At the DFT-PBEsol level, BVS4 in Cmmm (at 15 GPa) shows a magnetic moment of 0.02 μB/atom. At the PBE+U level, NiVAlO4 in Imma shows a magnetic moment of 0.00 μB/atom. According to PBE+U, Ni3MnGeO7 in P63 has a magnetic moment of 0.00 μB/atom. At the PBE+D3(BJ) level, VReS4 in P-3m1 shows a magnetic moment of 0.10 μB/atom. At the PBEsol+U+D4 level, T′-neodymium cuprate shows a magnetic moment of 0.83 μB/atom. At the DFT-PBE level, BaPbRu2O6 in Imm2 shows a magnetic moment of 0.39 μB/atom. At the DFT-PBEsol level, Ca2FeNbO6 in P4/mmm shows a magnetic moment of 0.33 μB/atom. According to DFT-PBEsol, CrTiN2 in P4/mmm (at the lattice parameters of CrZrN2) has a magnetic moment of 0.68 μB/atom. At the DFT (LDA) level, Mn2AlC2 in Cmmm (at the lattice parameters of Mn2AlB2) shows a magnetic moment of 0.52 μB/atom. At the DFT-PBE level, CoAl in R-3m shows a magnetic moment of 0.34 μB/atom. At the RPBE level, MnRuO3 in R3c ((0001) plane strained biaxially by -1%) shows a magnetic moment of 0.60 μB/atom. At the DFT (LDA) level, MoSn2S6 in C2/m shows a magnetic moment of 0.00 μB/atom. At the DFT-r2SCAN level, LaBiV2O8 in I-4m2 shows a magnetic moment of 0.00 μB/atom. According to DFT (LDA), Co3Pt2Ni3 in P-4m2 ((001) plane strained biaxially by -1.6%) has a magnetic moment of 0.86 μB/atom. At the DFT-PBEsol level, CoRh3 in Cmmm (at the lattice parameters of CoCu3) shows a magnetic moment of 0.45 μB/atom. According to DFT-PBE, LaFeNi4 in P-6m2 has a magnetic moment of 0.64 μB/atom.